compound  space group  case  theory  remark  result  measured
Al5SbPAs3  Cm  -  GFN1-xTB (tight binding)  -  shear modulus (Hill average) 27.88 GPa; Young's modulus (Hill average) 73.65 GPa; highest zone-centre vibration of the computed cell 406.9 cm⁻¹; Poisson's ratio (Hill average) 0.321; Vickers hardness (empirical estimate) 4.209 GPa; longitudinal speed of sound in a polycrystal 5.251 km/s  -
ScInN₂  C2/m  -  vdW-DF2  -  computed band gap 1.44 eV  -
La2S3  Pnma  (010) surface, 8.2 Å film  DFT-LDA  -  surface energy 1.06 J/m2  -
GeSiS₄  I4̄  sulfur-site arsenic, 1 in 20  PET-OMat-S (machine-learned potential)  -  substitution energy 1.68 eV  -
GeBiSbTe₄  -  tellurium-site arsenic (next to 3 Bi and 3 Sb) in a sheet, 6.25% As  DFT (PBE)  -  height between the outermost atoms 11.20 Å; mean distance from the doped site to its 6 nearest neighbours 3.073 Å; change in area per atom -0.966 %  -
LaAuSb2  P4/nmm  (100) surface, 6.6 Å film  DFT (PBEsol)  -  work function 3.87 eV  -
WMoSe₄  P6̄m2  tungsten-site antimony, 1 in 4  PBE+D3(BJ)  doubtful: the cell isn't fully relaxed  substitution energy 4.38 eV  -
Ga2SbAs  Pmm2  Te substituting for As (site 2 of 2), 1 in 6  DFT (PBE)  -  computed gap between filled and empty levels 0.000 eV  -
PtFe3  -  (111) film, about 8 Å thick, with Au for the outermost Pt  r2SCAN meta-GGA  -  work function 5.05 eV  -
HfTeSe  -  two-dimensional (2D) nanosheet  HSE06 hybrid DFT  -  computed band gap 0.18 eV  -
HfZr2N3  I4/mmm  -  DFT (PBE)  -  bulk modulus 255 GPa  -
spinel MgGa₂O₄  -  neutral hydrogen at an interstitial site, 28-atom cell, from the pure elements  PET-OMAD-S (machine-learned potential)  -  formation energy 1.86 eV  -
MoRu  P6̄m2  (112̄0) facet, 8.2 Å film  r2SCAN meta-GGA  -  mean distance to the nearest neighbour 2.568 Å; distance between the film's outermost nuclei 6.605 Å; shortest distance between two atoms 2.523 Å  -
WMoS4  P-6m2  Ta substituting for W, 1 in 4  PET-OMat-S+D3(BJ) (machine-learned potential)  -  substitution energy -0.78 eV  -
BiSbSeS₂  R3m  -  HSE06+D3(BJ)-ATM  doubtful: it includes the strain energy of another functional's geometry  energy of mixing from BiSbS3 and BiSbSe3 in the R3m structure -13.07 meV/atom  -
chalcopyrite MgSiAs₂  -  (110) facet, 8.4 Å film  HSEsol  -  electron affinity 4.12 eV  -
ScCl₃  R3̄  -  PET-OMat-S+D3(BJ) (machine-learned potential)  -  formation energy -2.42 eV/atom  formation enthalpy = -919 kJ/mol
LaCu₂Sn₂  P4/nmm  -  DFT-LDA  doubtful  density of states within about 0.2 eV of the Fermi level 0.340 states/eV per atom  -
AuCuSb₂  P3̄m1  (101̄0) facet, 14.8 Å film  PBE+SOC  -  work function 4.34 eV  -
GeSi2  P3m1  P substituting for Si (next to 4 Si), 1 in 16  DFT (PBEsol)  -  substitution energy 0.24 eV  -
Ti₂AlN₃  P1̄  -  optB88-vdW  -  density of states within about 0.4 eV of the Fermi level 0.279 states/eV per atom  -
Co₃Fe₂Ni  Pmm2  -  DFT (PBE)  -  density of states within about 0.4 eV of the Fermi level 1.167 states/eV per atom; spin polarisation near the Fermi level -47.10 %; largest spin moment on one atom 2.534 μB  -
Si3CGe2  P3m1  neutral Ge vacancy (site 2 of 2), 24-atom cell, from the pure elements  DFT-LDA  -  formation energy 1.71 eV  -
SnGeO₄  P2₁/c  -  HSE03  -  computed band gap 2.63 eV  -